DFT results

single Ru atom on free-standing monolayer 1H-TaS₂ with a single Ta vacancy, adatom binding site, substrate supercell of 47 atoms / rev-vdW-DF2 / work function (on the atom's side) 6.05 eV
gas-phase dissociative electron attachment e⁻ + Al(MeCp)Me → Al(MeCp) + CH3⁻ / B2GP-PLYP-D3(BJ)//ωB97X-D3(BJ) (remark: not checked against measurements) / thermochemical threshold energy at 0 K 1.05 eV
amorphous HfO2 with 6.7 OH per nm², then modified (OH replaced by Cl: 0.8 per nm²), recoil ejection of Cl from the surface, PKA: outermost Cl with 1 Cl–Hf bond to the surface, E_PKA = 6.414 eV, direction: outward normal, cell: 1.19 nm², temperature: 0 K, one trajectory / r2SCAN molecular dynamics (remark: the fragment may still share charge with the slab where its flight was stopped; a learned potential made the glass) / gain in potential energy (at 8.8 fs) 0.56 eV / gain in potential energy (at 17.8 fs) 1.36 eV / gain in potential energy (at 28.3 fs) 2.14 eV / gain in potential energy (at 38.8 fs) 2.77 eV / gain in potential energy (at 50.8 fs) 3.30 eV
an extra Al atom in amorphous LaAlO3, charge +1, mean over cells / r²SCAN (remark: a learned potential made the glass) / net spin moment (at the start of migration) 0 μB / distance from Al to its nearest atom (at the start of migration) 1.75 Å / strain energy of the glass (at the start of migration) 6.10 eV
wz-Al₀.₈₃Sc₀.₁₇N with a cation-site Lu concentration of 12.5%, fully relaxed Al₃₄Sc₈Lu₆N₄₈ supercell, one special quasi-random structure / LDA (remark: the same calculation in HSE06 missed its lab check) / computed band gap (counting any defect levels) 3.39 eV
bare buckled-dimer Ge(100)-p(2×2) vs a-SiO₂ (4.1 OH/nm²), initial uptake of PCl3 with no inhibitor, gas-phase precursor at a pressure of 10 Pa / transition-state theory on r2SCAN+rVV10 (no better than guessing on published processes) (remark: this method missed its lab check on sticking probabilities; first steps on ideal surfaces, not a film's selectivity; one patch of a glass that a learned potential made; the limits are for a further step that takes 1 s or no time; the slab has a lower form; this approach missed its lab check on selectivity; uptake on bare Ge may be too low) / lower limit of log10 of the uptake rate on bare Ge over that on SiO2 (500 °C) 7.2 / lower limit of log10 of the uptake rate on bare Ge over that on SiO2 (600 °C) 4.9 / upper limit of log10 of the uptake rate on bare Ge over that on SiO2 (500 °C) 8.7 / upper limit of log10 of the uptake rate on bare Ge over that on SiO2 (600 °C) 7.7
AlN(101̄0) slab with a single H adsorbed on every top-layer N and a single NH₂ on every top-layer Al, band of the N-H stretch of hydrogen-bonded NH bonded to Al and Hf (one mode per cell) at the reacting site after the step N-H* + HfCl4 → N-HfCl3* + HCl, cell area 0.9 nm² / rev-vdW-DF2 (remark: the product may have lower forms) / mean length of the stretching bonds 1.046 Å
loss of one H atom from adsorbed CH₃C(C)C to the Ni(111) surface, leaving CH₂C(C)C* and H* / optB88-vdW//rev-vdW-DF2 (remark: not checked against measurements) / reaction energy (each species adsorbed separately) 0.71 eV
amorphous indium gallium zinc oxide with an atomic ratio of In:Ga:Zn = 4:1:1, O atom (bonded to 2 In and 1 Ga; 3.75 Å from the defect) at interstitial H (charge -1; as a hydroxyl; nearest metals In at 2.4 Å, Zn at 2.5 Å, In at 2.5 Å, In at 2.8 Å and In at 2.9 Å) / HSE06 on r2SCAN geometries (remark: such values missed their lab check; a learned potential made the glass; metals trap two of the electrons, and in HSE06 such forms are almost never as stable as charge +1; includes a lasting rearrangement of the glass) / quadrupole coupling C_Q of ¹⁷O 5.54 MHz
5-layer stack of WSe2 in AbA CaC BcB CaC AbA stacking, stacking listed bottom to top, anions in uppercase / rev-vdW-DF2 (remark: not checked against measurements) / lattice constant (fixed at the lone layer's) 3.299 Å / interlayer binding energy (per interface) 22.47 meV/Å² / electrostatic potential step (vacuum above minus below) 0.0 mV / out-of-plane 2D polarization (positive upward) 0.000 pC/m
gas-phase dissociative electron attachment e⁻ + SiPh(OMe)3 → Si(OMe)3 + Ph⁻ / B2GP-PLYP-D3(BJ)//ωB97X-D3(BJ) (remark: not checked against measurements) / thermochemical threshold energy at 0 K 3.55 eV
silicon (100) surface in the 2×1 reconstruction with one chlorine atom bonded to each dimer atom, C atom (in CH3; bonded to 3 H, and to Si of the surface) of reacted InMe3 (split into C2H6ClIn (with Cl from the slab, with no bond to the surface) and CH3 (on Si)), adsorption density 0.85 nm⁻² / PBEsol ΔSCF on r2SCAN+rVV10 geometries (remark: not checked against measurements; other products may be lower) / core-level C 1s binding-energy shift (relative to C bonded to 3 H and In in gaseous InMe3) -0.11 eV
gas-phase reaction AlMe3(NCMe) → AlMe3 + MeCN, NCMe: acetonitrile / r2SCAN-D4//PBE0-D3(BJ) (remark: this method missed its lab check) / bond dissociation enthalpy at 298 K 75.8 kJ/mol
TiCl4 adsorbed on fluorinated α-Al2O3(0001), with 15.3 bridging F per nm², coverage 0.73 per nm², intact / rev-vdW-DF2//r2SCAN+rVV10 (remark: not checked against measurements) / adsorption energy (negative if bound) -0.29 eV
cyclo[CH(SiH₂)CHCHCHCH](a) → cyclo[CH(SiH)CHCHCHCH](a) + H(a) step on a Mo₃Si(110) slab with Si termination / optB88-vdW//rev-vdW-DF2 (remark: the same calculation in rev-vdW-DF2 missed its lab check; the top lies below the separated reactants or products) / activation barrier from the adsorbed reactant 0.42 eV
polar orthorhombic (Pca21) ZrO2 with La on 3.12% of the cation sites and Nb on 3.12% of the cation sites, stress-free, one quasi-random Zr30LaNbO64 cell / HSE06 / mean static permittivity (at fixed strain) 26.2 / static permittivity along the long axis a (at fixed strain) 21.7 / static permittivity along b (at fixed strain) 28.4 / static permittivity along the polar axis c (at fixed strain) 28.3